Computed values

an AuBiSr(11$\bar{2}$0) slab (P$\bar{6}$m2) (11.9 Å thin film) was studied in r²SCAN, where its surface energy γ equals 0.60 J m-2.

The (100) surface of Zr3Cr2N5 (C2/m) (4.4 Å film) was studied in HSE12s (remark: doubtful: it includes the strain energy of another functional's geometry), where its surface energy γ equals 2.36 J m-2.

The (10-10) surface of Ru3PtGa4 (R-3m) (6.1 Å film) was studied in HSE06 (remark: doubtful: it includes the strain energy of another functional's geometry), where its surface energy γ equals 2.29 J m-2.

The (010) surface of Zr2CoS4 (Cm) (7.2 Å film) was studied in MACE-MPA-0 (machine-learned potential), where its surface energy γ equals 0.84 J m-2.

Within PBEsol, a Heusler Au$_2$InY(110) slab (4.9 Å thin film) is found to have a surface energy γ of 1.06 J m-2.

Within r²SCAN, a GeN$_2$Sr(001) slab (P2$_1$/c) (10.5 Å thin film) is found to have a surface energy γ of 1.28 J m-2.

Within optB88-vdW, a HfMoN(101) slab (P4/nmm) (8.8 Å thin film) (remark: doubtful: it includes the strain energy of another functional's geometry) is found to have a surface energy γ of 3.47 J m-2.

a Co$_4$Ge$_4$Sn$_2$Y(001) slab (I$\bar{4}$2m) (12.5 Å thin film) was studied in HSE06 (remark: doubtful: it includes the strain energy of another functional's geometry), where its surface energy γ equals 1.46 J m-2.

The (110) surface of IrRhIn2 (Fm-3m) (11.3 Å film) was studied in r²SCAN, where its surface energy γ equals 1.18 J m-2.

Within r²SCAN, a C54 titanium digermanide(110) slab (Fddd) (8.6 Å thin film) is found to have a surface energy γ of 1.66 J m-2.

Within EAM (force field), a Co$_3$Fe$_2$(0001) slab (R$\bar{3}$m) (4.0 Å thin film) is found to have a surface energy γ of 2.29 J m-2.

a Nb$_4$Ti$_4$Zn(100) slab (I4/mmm) (14.0 Å thin film) was studied in HSE06 (remark: doubtful: it includes the strain energy of another functional's geometry), where its surface energy γ equals 2.15 J m-2.

Within PET-OMAD-S (machine-learned potential), a Ge$_2$PdPt$_5$Si(010) slab (Amm2) (11.4 Å thin film) is found to have a surface energy γ of 1.43 J m-2.

Within r²SCAN+SOC, the (001) surface of ThTlTe2Br (P21/m) (9.1 Å film) is found to have a surface energy γ of 0.11 J m-2.

Within PBEsol, a BaCuGe$_3$(100) slab (I4mm) (9.0 Å thin film) is found to have a surface energy γ of 0.72 J m-2.

a NiAs-type IrSn(010) slab (P6$_3$/mmc) (10.3 Å thin film) was studied in HSE06 (remark: doubtful: it includes the strain energy of another functional's geometry), where its surface energy γ equals 1.33 J m-2.

Within vdW-DF-C09, the (101) surface of MgLa2Cu2 (P4/mbm) (3.5 Å film) (remark: doubtful: it includes the strain energy of another functional's geometry) is found to have a surface energy γ of 1.46 J m-2.

The (110) surface of Zr2TiAl (Fm-3m) (4.8 Å film) was studied in PBEsol, where its surface energy γ equals 1.73 J m-2.

Within PBEsol, a BCuHg$_2$S$_4$(100) slab (I$\bar{4}$) (10.9 Å thin film) is found to have a surface energy γ of 0.63 J m-2.

Within HISS, the (110) surface of TaCoNiAl (F-43m) (6.3 Å film) (remark: doubtful: it includes the strain energy of another functional's geometry) is found to have a surface energy γ of 2.15 J m-2.

Within LDA, the (001) surface of B20 NiSi (P213) (4.5 Å film) (remark: doubtful: it includes the strain energy of another functional's geometry) is found to have a surface energy γ of 1.33 J m-2.

Within r²SCAN+D4, the (010) surface of MgZn3SSe3 (Cm) (8.0 Å film) is found to have a surface energy γ of 0.53 J m-2.

The (110) surface of ScInZnSe3 (Cmcm) (11.2 Å film) was studied in r²SCAN, where its surface energy γ equals 0.43 J m-2.

The (110) surface of BeCdO2 (I-42d) (4.9 Å film) was studied in PET-OMat-S+D3(BJ) (machine-learned potential), where its surface energy γ equals 1.22 J m-2.

The (100) surface of PdCrO4 (Cmmm) (9.4 Å film) was studied in TM (remark: doubtful: it includes the strain energy of another functional's geometry), where its surface energy γ equals 1.19 J m-2.

Within r²SCAN, the (101) surface of RuPt5Pd4 (P4/mmm) (10.8 Å film) is found to have a surface energy γ of 2.08 J m-2.

Within PBEsol, an AlAs$_3$Ga$_2$(010) slab (Cc) (3.5 Å thin film) is found to have a surface energy γ of 0.54 J m-2.

The (1 0 0) face of C1 Mo1 N2 Nb3 (Immm, no. 71) (thickness t = 4.4 Å) was studied in r²SCAN, where its surface energy γ equals 1.62 J m-2.

Within PET-OMat-S (machine-learned potential), the (110) surface of Zr2Pt2GaBi (I-42d) (4.5 Å film) is found to have a surface energy γ of 1.31 J m-2.

an AlGeSc(010) slab (Cmcm) (9.8 Å thin film) was studied in PET-MAD-S 1.6 (machine-learned potential), where its surface energy γ equals 1.36 J m-2.

a GaLaRh(100) slab (P4/nmm) (6.4 Å thin film) was studied in PET-MAD-S 1.6 (machine-learned potential), where its surface energy γ equals 1.08 J m-2.

Within HSE06, an ordered Hg$_{0.2}$Zn$_{0.8}$Te(100) slab (I$\bar{4}$m2) (8.7 Å thin film) is found to have a surface energy γ of 0.23 J m-2.